Computed values

Lu2FeIr5B2 (P4/mbm), double counting: fixed, kelvin: 600 | r2SCAN+DMFT at 600 K with a fixed double counting, paramagnetic | band gap of the paramagnetic state from DMFT: 0.0 eV
Ge2WO2F6 (Pc) | r2SCAN+rVV10 | magnetic moment per atom: 0.00 Bohr magnetons per atom
orthorhombic Lu2W3O12 | hybrid DFT (HSE06) | volume: 20.5 Å³ per atom
K6OS2 (P-62m) | r2SCAN+rVV10 | E_f: -1.20 eV per atom